Calculated properties

amorphous form of Ga₂O₃, O atom (bonded to 3 Ga; 3.66 Å from the defect) at an O vacancy (charge 0; the missing O was bonded to 3 Ga; nearest metals Ga at 2.1 Å, Ga at 2.1 Å, Ga at 2.3 Å, Ga at 3.0 Å and Ga at 3.2 Å) by LAK on r2SCAN geometries (remark: such values missed their lab check; a learned potential made the glass) -> quadrupole coupling C_Q of ¹⁷O 5.21 MHz
amorphous In-Ga-O with In:Ga = 1:5, O atom (neighbours Ga at 1.84 Å (which has 4 O), Ga at 1.88 Å (4 O), In at 2.15 Å (4 O); 3.6 Å from the defect) at an O vacancy holding one H (charge -1; as H on metal; the missing O was bonded to 1 In and 2 Ga; nearest metals Ga at 1.4 Å, Ga at 1.6 Å, In at 2.4 Å, Ga at 2.8 Å and Ga at 3.4 Å) by HSE06 on r2SCAN geometries (remark: such values missed their lab check; a learned potential made the glass; metals trap two of the electrons, and in HSE06 such forms are almost never as stable as charge +1) -> quadrupole coupling C_Q of ¹⁷O 5.37 MHz, field-gradient asymmetry η 0.86
amorphous In-Zn oxide (In:Zn = 1:2), O atom (bonded to 2 In and 2 Zn at 1.95 to 2.29 Å), defect-free, quenched sample 6 by r2SCAN with semicore states (remark: such values missed their lab check; a learned potential made the glass) -> quadrupole coupling C_Q of ¹⁷O -1.75 MHz
amorphous In-Ga-Zn-O (In:Ga:Zn = 4:1:1), O atom (bonded to 4 In; 3.10 Å from the defect) at an O vacancy holding one H (charge -1; as H on metal; the missing O was bonded to 4 In; nearest metals In at 1.9 Å, In at 1.9 Å, In at 2.2 Å, In at 2.7 Å and In at 3.9 Å) by LAK on r2SCAN geometries (remark: such values missed their lab check; a learned potential made the glass; it may ionize in a larger cell; metals trap two of the electrons, and in HSE06 such forms are almost never as stable as charge +1) -> quadrupole coupling C_Q of ¹⁷O -3.11 MHz
amorphous Ga-Zn-O with Ga:Zn = 1:1, O atom (bonded to 1 Ga and 2 Zn at 1.82 to 1.91 Å) (the lower in coupling of 2 such), melt-quench model no. 7, without defects by r2SCAN with semicore states (remark: such values missed their lab check; a learned potential made the glass; the sign means little, as η is near 1) -> quadrupole coupling C_Q of ¹⁷O -5.13 MHz
amorphous In-Ga oxide (In:Ga = 2:1), O atom (bonded to 2 In and 1 Ga; to 4 In without the defect; 3.55 Å from the defect) at interstitial H (charge -1; as a hydroxyl; nearest metals In at 2.4 Å, In at 2.5 Å, In at 2.5 Å, In at 2.6 Å and Ga at 3.0 Å) by HSE06 on r2SCAN geometries (remark: such values missed their lab check; a learned potential made the glass; metals trap two of the electrons, and in HSE06 such forms are almost never as stable as charge +1; includes a lasting rearrangement of the glass) -> quadrupole coupling C_Q of ¹⁷O 4.58 MHz
amorphous In-Zn-O with In:Zn = 1:3, O atom (bonded to 2 In and 2 Zn; 3.11 Å from the defect) at an O vacancy holding two H (charge +2; as one H on metal and a hydroxyl; the missing O was bonded to 1 In and 3 Zn; nearest metals In at 1.9 Å, Zn at 2.2 Å, Zn at 2.2 Å, Zn at 2.3 Å and In at 3.3 Å) by HSE06 on r2SCAN geometries (remark: such values missed their lab check; a learned potential made the glass) -> quadrupole coupling C_Q of ¹⁷O -2.97 MHz
amorphous In-Ga-Zn-O (In:Ga:Zn = 2:1:3), O atom (bonded to 1 In, 1 Ga and 2 Zn at 1.84 to 2.54 Å), melt-quench model no. 3, without defects by r2SCAN with semicore states (remark: such values missed their lab check; a learned potential made the glass) -> quadrupole coupling C_Q of ¹⁷O 2.96 MHz
amorphous Ga-Zn oxide (Ga:Zn = 5:1), O atom (bonded to 2 Ga and 1 Zn at 1.83 to 1.99 Å), defect-free, quenched sample 6 by r2SCAN with semicore states (remark: such values missed their lab check; a learned potential made the glass) -> quadrupole coupling C_Q of ¹⁷O 4.97 MHz
amorphous In-Zn-O with In:Zn = 5:1, O atom (bonded to 4 In; 3.33 Å from the defect) at an O vacancy holding one H (charge +1; as H on metal; the missing O was bonded to 2 In and 1 Zn; nearest metals Zn at 1.9 Å, In at 2.2 Å, In at 2.6 Å, Zn at 2.7 Å and In at 3.3 Å) by r2SCAN (remark: such values missed their lab check; a learned potential made the glass; includes a lasting rearrangement of the glass) -> quadrupole coupling C_Q of ¹⁷O -3.73 MHz, field-gradient asymmetry η 0.34
amorphous In-Ga-Zn-O (In:Ga:Zn = 2:3:1), O atom (bonded to 3 In and 1 Zn; 3.15 Å from the defect) at an O vacancy holding one H (charge +1; as H on metal; the missing O was bonded to 2 In and 2 Ga; nearest metals In at 2.1 Å, Ga at 2.2 Å, Ga at 2.4 Å, In at 2.5 Å and Zn at 2.9 Å) by HSE06 on r2SCAN geometries (remark: such values missed their lab check; a learned potential made the glass) -> quadrupole coupling C_Q of ¹⁷O -2.86 MHz
amorphous In-Ga-Zn-O (In:Ga:Zn = 1:4:1), O atom (bonded to 3 Ga; 3.75 Å from the defect) at interstitial H (charge -1; as H on metal; nearest metals Ga at 1.7 Å, Zn at 1.8 Å, Ga at 2.8 Å, Ga at 3.0 Å and Ga at 3.1 Å) by r2SCAN (remark: such values missed their lab check; a learned potential made the glass; usually not the lowest form at this charge) -> quadrupole coupling C_Q of ¹⁷O 6.01 MHz, field-gradient asymmetry η 0.50
amorphous Ga-Zn-O with Ga:Zn = 2:1, O atom (bonded to 3 Ga; 3.13 Å from the defect) at interstitial H (charge +1; as a hydroxyl; nearest metals Ga at 2.3 Å, Zn at 2.6 Å, Zn at 2.6 Å, Ga at 3.0 Å and Zn at 3.3 Å) by r2SCAN (remark: such values missed their lab check; a learned potential made the glass) -> quadrupole coupling C_Q of ¹⁷O 5.96 MHz, field-gradient asymmetry η 0.61
amorphous In-Ga-O with In:Ga = 1:2, O atom (bonded to 2 In and 1 Ga; 2.72 Å from the defect) at an O vacancy holding one H (charge +1; as H on metal; the missing O was bonded to 1 In and 2 Ga; nearest metals Ga at 1.8 Å, Ga at 1.9 Å, In at 2.1 Å, Ga at 3.0 Å and Ga at 3.3 Å) by LAK on r2SCAN geometries (remark: such values missed their lab check; a learned potential made the glass) -> quadrupole coupling C_Q of ¹⁷O 4.29 MHz
amorphous Ga-Zn-O with Ga:Zn = 1:5, O atom (bonded to 1 Ga and 3 Zn; 3.56 Å from the defect) at interstitial H (charge +1; as a hydroxyl; nearest metals Zn at 2.4 Å, Zn at 2.6 Å, Zn at 3.1 Å, Ga at 3.1 Å and Zn at 3.1 Å) by HSE06 on r2SCAN geometries (remark: such values missed their lab check; a learned potential made the glass) -> quadrupole coupling C_Q of ¹⁷O 2.86 MHz
amorphous In-Zn-O with In:Zn = 1:1, O atom (bonded to 3 In and 1 Zn; 3.80 Å from the defect) at interstitial H (charge -1; as H on metal; nearest metals In at 1.9 Å, Zn at 2.0 Å, In at 2.2 Å, In at 3.0 Å and In at 3.4 Å) by LAK on r2SCAN geometries (remark: such values missed their lab check; a learned potential made the glass; usually not the lowest form at this charge; includes a lasting rearrangement of the glass) -> quadrupole coupling C_Q of ¹⁷O 1.83 MHz
amorphous In-Ga-Zn oxide (In:Ga:Zn = 3:2:1), O atom (bonded to 3 In and 1 Zn at 2.02 to 2.38 Å), defect-free, quenched sample 7 by r2SCAN with semicore states (remark: such values missed their lab check; a learned potential made the glass) -> quadrupole coupling C_Q of ¹⁷O 3.75 MHz
amorphous In-Ga-O with In:Ga = 1:1, O atom (bonded to 2 In and 1 Ga; 2.43 Å from the defect) at an O vacancy with one H 2.4 Å away (charge -1; as H on metal; the missing O was bonded to 1 In and 2 Ga; the metals nearest to the vacant site are Ga at 1.3 Å, In at 1.9 Å, Ga at 2.2 Å, Ga at 3.6 Å and In at 3.6 Å) by r2SCAN (remark: such values missed their lab check; a learned potential made the glass; metals trap two of the electrons, and in HSE06 such forms are almost never as stable as charge +1) -> quadrupole coupling C_Q of ¹⁷O 5.99 MHz, field-gradient asymmetry η 0.07
low-density a-InGaZnO₄ model with ρ = 5.24 g·cm⁻³, O atom (bonded to 1 In and 2 Ga; 2.61 Å from the defect) at an O vacancy with one H 3.1 Å away (charge -1; as H on metal; the missing O was bonded to 1 In, 2 Ga and 1 Zn; the metals nearest to the vacant site are Zn at 1.6 Å, In at 2.0 Å, Ga at 2.3 Å, In at 3.2 Å and Ga at 3.4 Å) by r2SCAN (remark: such values missed their lab check; a learned potential made the glass; it may ionize in a larger cell; metals trap two of the electrons, and in HSE06 such forms are almost never as stable as charge +1; the sign means little, as η is near 1) -> quadrupole coupling C_Q of ¹⁷O 4.75 MHz, field-gradient asymmetry η 0.95
amorphous Ga-Zn oxide (Ga:Zn = 1:2), O atom (bonded to 4 Zn at 1.95 to 2.01 Å), defect-free, quenched sample 7 by r2SCAN with semicore states (remark: such values missed their lab check; a learned potential made the glass) -> quadrupole coupling C_Q of ¹⁷O 1.72 MHz
amorphous In-Zn oxide (In:Zn = 2:1), O atom (bonded to 3 In and 1 Zn; 3.42 Å from the defect) at an O vacancy (charge 0; the missing O was bonded to 4 In; nearest metals In at 1.4 Å, In at 2.0 Å, In at 2.4 Å, In at 2.8 Å and Zn at 3.7 Å) by LAK on r2SCAN geometries (remark: such values missed their lab check; a learned potential made the glass) -> quadrupole coupling C_Q of ¹⁷O -2.16 MHz
amorphous In-Ga-Zn-O (In:Ga:Zn = 2:1:1), O atom (bonded to 4 In; 3.30 Å from the defect) at an O vacancy (charge +2; the missing O was bonded to 2 In and 1 Ga; nearest metals In at 2.0 Å, In at 2.3 Å, Ga at 2.5 Å, In at 3.1 Å and In at 3.4 Å) by LAK on r2SCAN geometries (remark: such values missed their lab check; a learned potential made the glass; includes a lasting rearrangement of the glass) -> quadrupole coupling C_Q of ¹⁷O 1.81 MHz
amorphous In-Ga-Zn-O (In:Ga:Zn = 1:1:4), O atom (bonded to 1 Ga and 3 Zn; 2.74 Å from the defect) at interstitial H (charge -1; as H on metal; nearest metals Zn at 1.6 Å, Zn at 1.8 Å, Zn at 2.7 Å, Zn at 3.0 Å and Ga at 3.1 Å) by r2SCAN (remark: such values missed their lab check; a learned potential made the glass; usually not the lowest form at this charge) -> quadrupole coupling C_Q of ¹⁷O -2.79 MHz, field-gradient asymmetry η 0.84
amorphous In-Ga-Zn-O (In:Ga:Zn = 5:1:6), O atom (bonded to 1 In and 3 Zn; 3.12 Å from the defect) at an O vacancy holding two H (charge 0; as two H on metals; the missing O was bonded to 4 Zn; nearest metals Zn at 1.9 Å, Zn at 1.9 Å, Zn at 1.9 Å, Zn at 2.2 Å and Ga at 3.5 Å) by r2SCAN (remark: such values missed their lab check; a learned potential made the glass) -> quadrupole coupling C_Q of ¹⁷O -1.31 MHz, field-gradient asymmetry η 0.79